B diffusion in bulk Rh by RPBE (remark: the same calculation in r2SCAN missed its lab check) -> activation energy for diffusion (including any defect formation energy) 2.04 eV
Zn diffusion in bulk Cu by r2SCAN meta-GGA (remark: this method missed its lab check) -> activation energy for diffusion (including any defect formation energy) 1.91 eV